RhRuTe4 (space group P21/c) was studied in r2SCAN meta-GGA, where its average Bader charge of Rh equals -0.18 e, its average Bader charge of Ru equals -0.06 e and its average Bader charge of Te equals 0.06 e.
Al₄InPt₃La₂ (space group P-4m2) was studied in r2SCAN meta-GGA, where its average Bader charge of La equals 1.58 e, its average Bader charge of Pt equals -2.91 e, its average Bader charge of In equals -0.69 e and its average Bader charge of Al equals 1.56 e.